{"compound": "lutetium scandium indium nitride LuScIn2N4", "space_group": "I4/mmm", "system": "at 8 GPa", "method": "r²SCAN", "lowest optical phonon at the zone centre (negative if imaginary) [cm⁻¹]": 123.4}